First-principles data

Calculations on Al3Ru2 (P-3m1) with DFT-PBEsol yield a formation enthalpy of -0.4 eV/atom.